Simulation summary

Q: What does HSE06 give for GaAl53N54 [R3]?
A: The computed band gap is 5.54 eV.

Q: What does r2SCAN+U give for BaCrP2O7 [P-1]?
A: The formation energy is -2.75 eV/atom.

Q: What does r2SCAN give for CaCu5 [P6/mmm] (no spin)?
A: The formation energy is -0.12 eV/atom.

Q: What does r2SCAN give for Li₂Ga₇ [Cm, No. 8]?
A: The net magnetic moment is 0.00 μB/atom.

Q: What does r2SCAN+rVV10 give for Sc₅Te₂ [Cmcm, No. 63]?
A: The surface energy of the lowest termination of the easiest face is 0.56 J/m² and the work function of the lowest termination of the easiest face is 3.71 eV.

Task: estimate the r2SCAN result for MnSn₂ (111) [I4/mcm, No. 140].
Answer: surface energy 0.82 J/m2

Task: estimate the r2SCAN+rVV10 result for LiMn₂I₆ [C2/m, No. 12].
Answer: formation energy -0.80 eV/atom

Q: What does r2SCAN give for PbY₅Te₄ [I4/m, No. 87]?
A: The shear modulus is 33 GPa and the Young's modulus is 83 GPa.